| Compound | System | Method | Remark | Quadrupole coupling C_Q of ¹⁷O [MHz] |
|---|---|---|---|---|
| non-crystalline InGaZnO4 formed by cooling at 3 kelvin per picosecond | O atom (bonded to 3 Ga at 1.86 to 2.10 Å), sample 1, generated by quenching, no defect introduced | r2SCAN with semicore states | such values missed their lab check; a learned potential made the glass | 4.82 |